Computed values

DD-RSH-CAM gives the point defect Mo_i in zircon-type ZrSiO4 (remark: a lower state may be missing; less sure for a partly filled d or f shell; this method missed its lab check) a (0/2-) level relative to the valence band maximum of 6.68 eV and a (0/2-) level's depth below the conduction band minimum of 1.32 eV. DFT-r2SCAN gives the Mn_Ga–Be_i complex in gallium(III) nitride (GaN) (charge +2, Cs symmetry, local vibrational mode: the 2nd highest of 7) a harmonic frequency of 820 1/cm. RPBE//rev-vdW-DF2 gives the fragmentation of adsorbed Rh(PF3) into one Rh adatom and adsorbed PF3 on Rh(111) already carrying 6.0 P adatoms per square nanometer (in-plane cell area 1.01 nm²) (remark: the barrier may be too high, as the path starts above the reactants' lowest state) an energy barrier for the surface reaction from the adsorbed initial state of 1.35 eV. DFT-r2SCAN predicts that mode I cleavage on (10-10) in hexagonal cadmium metal (Cd) [P6_3/mmc] (remark: this method missed its lab check; may depend on the slab's thickness; leaves out plastic flow and lattice trapping) has a minimum Griffith mode-I fracture toughness over crack-front directions of 0.288 MPa m^0.5 and a maximum Griffith mode-I fracture toughness over crack-front directions of 0.36 MPa m^0.5. optB88-vdW on rev-vdW-DF2 geometries gives an ordered monolayer of the phosphonic acid C12H24F3O3P (R-PO(OH)2 → RPO3H* + H*, R = 12,12,12-trifluorododecyl, H* on a surface anion) on bare AlN(10-10) surface (remark: this kind of calculation missed its lab check; at one density or more, protons moved, so the layer isn't quite the equation's product; at one density or more, the molecules pull a cation off the surface, and may etch it) a coverage Γ of lowest E per molecule (tested at 2.59, 3.24 and 4.32) of 3.24 molecules/nm². HSE06 ΔSCF on r2SCAN+rVV10 geometries gives an O atom (in H2O2Zr; bonded to H and Zr, and to Hf of the surface) of the adsorbed product of the step O-H* + O-Zr(OH)3* → (O)2Zr(OH)2* + H2O (earlier: ZrCl4 binds at O-H and loses Cl as HCl, then H2O replaces the grafted group's Cl with OH, releasing HCl (three times)) on hydroxylated monoclinic HfO2(-111) surface (2.3 terminal OH/nm², 2.3 bridging OH/nm²) (adsorbate coverage of 0.76 per nm²) (remark: not checked against measurements; the product may have lower forms) an O 1s CLS relative to O coordinated to 2 H in an isolated H2O molecule of -2.67 eV. DD-PBE0 on HSE06 geometries gives the N_O–Nb_Zr complex in monoclinic zirconium oxide (charge -1, spin 1/2, on the O site with 4 Zr at a mean 2.21 Å, about C1 symmetry, nucleus: Zr with 6 O at 2.07 to 2.31 Å and 1 N at 2.19 Å, 3.34 Å from the atom with the most spin) (remark: hardly checked against measurements for such a metal; the isotropic part lacks core polarization) an axial hyperfine parameter b of ⁹¹Zr (defined by A∥ = a + 2b) of -0.98 MHz. r2SCAN molecular dynamics predicts that the N knock-on in boron nitride (BN) (hexagonal BN structure, atom with 3 B neighbours, 192 atoms at 0 K, lattice from r2SCAN+rVV10, recoil direction [0.16 -1 0.84 0.47] (60° from a bond), passing 1.0 Å from the N atom 4.2 Å along the path) has a maximum PKA displacement at a recoil energy of 11.9 eV of 1.43 Å, a maximum PKA displacement at a recoil energy of 14.3 eV of 1.63 Å, a maximum PKA displacement at a recoil energy of 17.2 eV of 1.87 Å, a maximum PKA displacement at a recoil energy of 20.6 eV of 2.17 Å, a maximum PKA displacement at a recoil energy of 22.6 eV of 2.46 Å and a maximum PKA displacement at a recoil energy of 24.8 eV of 4.05 Å. ωB97M-V//ωB97X-D3(BJ) gives the gas-phase protolysis Si(CH3)3(N(CH3)2) + CH3CH2OH → Si(CH3)2(N(CH3)2)(OCH2CH3) + CH4 an Eckart tunnelling correction κ for the highest-energy TS at 100 °C of 1.8, an Eckart tunnelling correction κ for the highest-energy TS at 200 °C of 1.4, an Eckart tunnelling correction κ for the highest-energy TS at 300 °C of 1.3 and an Eckart tunnelling correction κ for the highest-energy TS at 400 °C of 1.2. ωB97M-V//ωB97X-D3(BJ) gives the encounter complex for gas-phase conversion of RuF5 and Al(C2H5)3 into Ru(C2H5)F4 and Al(C2H5)2F by ligand exchange (quartet spin state) (remark: not checked against measurements) a H − H(separated reactants) at 298 K of -283.2 kJ mol⁻¹. rev-vdW-DF2 predicts that the HfSi(210) surface reaction SiClF* → SiF* + Cl* (Si-terminated slab, cell edges b < c < a) (remark: not checked against measurements) has a ΔEr (each adsorbed species calculated separately) of -0.07 eV. r2SCAN molecular dynamics gives one impact of a neutral 25 eV Ne atom on Si0.5Ge0.5(100)-(2×1):Cl surface with one Cl bonded to each dimer atom (vertical incidence, aimed 0.1 Å from the highest Si, line passing 0.64 Å from an Cl at z = +1.9 Å and 0.10 Å from an Si at z = 0 (z up from the top), slab 0 K, depth below the host's top atom, negative above) (remark: one trajectory, not a mean) a depth of the incident particle at 29.4 fs of -2.56 Å, a depth of the incident particle at 38.6 fs of -2.49 Å, a depth of the incident particle at 64.1 fs of -2.99 Å, a depth of the incident particle at 87.1 fs of -3.59 Å, a depth of the incident particle at 99 fs of -3.96 Å and a depth of the incident particle at 122.6 fs of -4.75 Å.